{"formula": "Lu₂Co₃Ga₉", "sg": "Cmcm, No. 63", "xc": "DFT-PBE", "max. atomic spin moment ms [μB]": 0.000}